{"compound": "CrMgF₆", "space_group": "R3̄, rhombohedral", "system": "Fe_Cr defect, 1 in 4", "method": "r2SCAN meta-GGA", "total spin moment per cell [Bohr magnetons]": 10, "maximum spin magnetic moment on a single atom [Bohr magnetons]": 3.543}